Simulation summary

ordered YScAl0.5In0.5N3 [C2]
functional: mBJ
electron effective mass: 0.51 m_e

copper iodide [P3m1], two-dimensional crystal, 1 monolayer
functional: PBEsol+D3(BJ)
electron effective mass: 0.36 m_e

ordered In0.5Ga0.5S [P-3m1], two-dimensional crystal, number of layers: 2
functional: PBE+D3
electron effective mass: 0.21 m_e

ordered BiSbSe0.5Te2.5 [Pm], two-dimensional crystal, number of layers: 2
functional: LDA
electron effective mass: 0.08 m_e

ZrSiC2 [R3m]
functional: revPBE
electron effective mass: 0.49 m_e

ZnTl2I2Cl2 [P2_1]
functional: PBE
electron effective mass: 0.69 m_e

TiZrHfSiO8 [I-4m2]
functional: PBE
electron effective mass: 1.62 m_e

ZrHfTi2O8 [C222]
functional: PBE
remark: doubtful
electron effective mass: 0.81 m_e

Ag2KSbTe4 [I-42m]
functional: RPBE
electron effective mass: 0.51 m_e

Al4As3P [P-43m]
functional: AM05
electron effective mass: 0.30 m_e

ordered Ga0.5Al0.5ScO3 [R3]
functional: PBEsol
electron effective mass: 0.70 m_e

BiSbSeTe2 [C2/m], sheet, 2 layers
functional: rev-vdW-DF2
electron effective mass: 0.08 m_e